{"formula": "hexagonal TaScSbP", "sg": "P-6m2", "case": "P-6m2 order with 30% unlike pairs", "xc": "PBEsol", "average DOS within approximately ±0.4 eV of the Fermi level [states/eV per atom]": 0.400}
{"formula": "tetragonal VGeSi", "sg": "P4mm", "xc": "LDA", "average DOS within approximately ±0.4 eV of the Fermi level [states/eV per atom]": 0.443}